Calculated properties

| formula | space group | method | magnetic moment per atom [μB/atom] |
|---|---|---|---|
| LaIrB | P213 | DFT-r2SCAN | 0.0 |